Compound; Space group; Theory; Pressure coefficient of the highest-frequency mode [cm-1/GPa]; γi of the highest-frequency mode; γ_min for phonon modes with ω ≥ 50 cm-1; Bulk modulus (K) [GPa]
CaPd2Si2; I4/mmm; r²SCAN; 8.6; 2.58; 1.35; 114
TiRu7O16; Immm; r²SCAN; 4.8; 1.70; -3.5; 258
NiSO4; Cmcm; r2SCAN+U; 4.1; 0.29; 0.12; 88
Ca4SmO(BO3)3; Cm; r²SCAN; 5.2; 0.41; -0.1; 107